Q: What does ωB97X-D3(BJ) give for the gas-phase allyl/hydride exchange Ni(C3H5)Cp + SiH2Cl2 → Ni(H)Cp + SiHCl2CH2CHCH2?
A: The ΔS‡ (298 K, 1 bar, singlet path, vs. separated reactants) is -176.9 J/(mol K) and the ΔZPVE from the separated reactants to the singlet TS is 0.8 kJ mol⁻¹.

Task: estimate the ωB97X-D3(BJ) result for the gas-phase reaction MoO2Br2 + B(OH)(OSiH3)2 → MoO(OB(OSiH3)2)(OH)Br2 (second reactant: a molecular model of boron's hydroxyl; surface modeled: silica).
Answer: ΔS‡ (298 K, 1 bar, singlet path, vs. separated reactants) -185.3 J/(mol K) and ΔZPVE from the separated reactants to the singlet TS -9.1 kJ mol⁻¹

Task: estimate the ωB97X-D3(BJ) result for the gas-phase reaction HF + Si(CH3)(OSiH3)3 → CH4 + SiF(OSiH3)3 (second reactant: a molecular model of a methyl; surface modeled: a low-k organosilicate).
Answer: ΔS‡ (298 K, 1 bar, singlet path, vs. separated reactants) -157.5 J/(mol K) and ΔZPVE from the separated reactants to the singlet TS 2.2 kJ mol⁻¹

Q: What does ωB97X-D3(BJ) give for the gas-phase abstraction SiBr4 + SiCl3 → SiBr3 + SiBrCl3?
A: The Δ‡S at 298 K and 1 bar (doublet PES, referenced to separated reactants) is -146.4 J/(mol K) and the ZPVE term in the enthalpy barrier for the doublet channel with respect to infinitely separated reactants is -0.3 kJ mol⁻¹.

Q: What does ωB97X-D3(BJ) give for the gas-phase reaction HfCpCl3 + SiF(OH)(OSiH3)2 → Hf(OSiF(OSiH3)2)CpCl2 + HCl (second reactant: a molecular model of a silanol beside a fluoride; surface modeled: silica)?
A: The ΔS‡ (298 K, 1 bar, singlet path, vs. separated reactants) is -238.2 J/(mol K) and the ΔZPVE from the separated reactants to the singlet TS is -5.4 kJ mol⁻¹.

Q: What does ωB97X-D3(BJ) give for the gas-phase reaction HF + Si(OCH3)(OSiH3)3 → Si(OH)(OSiH3)3 + CH3F (second reactant: a molecular model of a methoxy group; surface modeled: silica)?
A: The ΔS‡ (298 K, 1 bar, singlet path, vs. separated reactants) is -151.9 J/(mol K) and the ΔZPVE from the separated reactants to the singlet TS is -2.7 kJ mol⁻¹.

Q: What does ωB97X-D3(BJ) give for the gas-phase abstraction Ru(cymene)(tmm) + H → Ru(cyclo[C(CH(CH3)2)CHCHC(CH2)CHCH])(tmm) + H2 (cymene: p-cymene, tmm: trimethylenemethane)?
A: The Δ‡S at 298 K and 1 bar (doublet PES, referenced to separated reactants) is -101.2 J/(mol K) and the ZPVE term in the enthalpy barrier for the doublet channel with respect to infinitely separated reactants is -6.0 kJ mol⁻¹.

Task: estimate the ωB97X-D3(BJ) result for the gas-phase oxidative addition Ir(C2H4)(acac) + NH3 → IrH(C2H4)(acac)(NH2) (acac: acetylacetonate).
Answer: ΔS‡ (298 K, 1 bar, singlet path, vs. separated reactants) -157.1 J/(mol K) and ΔZPVE from the separated reactants to the singlet TS 0.1 kJ mol⁻¹

Q: What does ωB97X-D3(BJ) give for the oxidative addition reaction MoBr4 + NH3 → MoH(NH2)Br4 in the gas phase?
A: The ΔS‡ (298 K, 1 bar, singlet path, vs. separated reactants) is -153.1 J/(mol K) and the ΔZPVE from the separated reactants to the singlet TS is 0.4 kJ mol⁻¹.

Task: estimate the ωB97X-D3(BJ) result for the gas-phase oxidative addition Co(CO)3 + H2O → CoH(OH)(CO)3.
Answer: Δ‡S at 298 K and 1 bar (doublet PES, referenced to separated reactants) -125.6 J/(mol K) and ZPVE term in the enthalpy barrier for the doublet channel with respect to infinitely separated reactants -4.8 kJ mol⁻¹

Q: What does ωB97X-D3(BJ) give for the gas-phase protolysis Rh(C2H4)2Cp + HCl → Rh(C2H4)2Cl + CpH?
A: The ΔS‡ (298 K, 1 bar, singlet path, vs. separated reactants) is -148.1 J/(mol K) and the ΔZPVE from the separated reactants to the singlet TS is 1.6 kJ mol⁻¹.

Task: estimate the ωB97X-D3(BJ) result for the gas-phase reaction Hf(CH3)2Cp2 + Si(OH)(CH3)(OSiH3)2 → Hf(OSi(CH3)(OSiH3)2)(CH3)2Cp + CpH (second reactant: a molecular model of a silanol beside a methyl; surface modeled: a low-k organosilicate).
Answer: ΔS‡ (298 K, 1 bar, singlet path, vs. separated reactants) -210.8 J/(mol K) and ΔZPVE from the separated reactants to the singlet TS -10.8 kJ mol⁻¹

Task: estimate the ωB97X-D3(BJ) result for the gas-phase addition Mo((CH3)3CN)2(N(CH3)2)2 + NH3 → Mo((CH3)3CNH)((CH3)3CN)(N(CH3)2)2(NH2).
Answer: ΔS‡ (298 K, 1 bar, singlet path, vs. separated reactants) -188.7 J/(mol K) and ΔZPVE from the separated reactants to the singlet TS 1.3 kJ mol⁻¹

Q: What does ωB97X-D3(BJ) give for the formation of WO2(N(CH3)2)Cl and SiH3Cl from WO2Cl2 and SiH3N(CH3)2 in the gas phase?
A: The ΔS‡ (298 K, 1 bar, singlet path, vs. separated reactants) is -198.2 J/(mol K) and the ΔZPVE from the separated reactants to the singlet TS is 6.8 kJ mol⁻¹.

Q: What does ωB97X-D3(BJ) give for the gas-phase reaction HfCp2Cl2 + SiH(NH2)3 → HfHCp2Cl + SiCl(NH2)3 (second reactant: a molecular model of a hydride on nitride; surface modeled: silicon nitride)?
A: The ΔS‡ (298 K, 1 bar, singlet path, vs. separated reactants) is -203.0 J/(mol K) and the ΔZPVE from the separated reactants to the singlet TS is 4.2 kJ mol⁻¹.

Q: What does ωB97X-D3(BJ) give for the gas-phase reaction Hf(N(CH3)2)3Cp + SiH3OH → Hf(N(CH3)2)3(OSiH3) + CpH (second reactant: a molecular model of a lone silanol, in its smallest model; surface modeled: silica)?
A: The ΔS‡ (298 K, 1 bar, singlet path, vs. separated reactants) is -181.0 J/(mol K) and the ΔZPVE from the separated reactants to the singlet TS is -8.2 kJ mol⁻¹.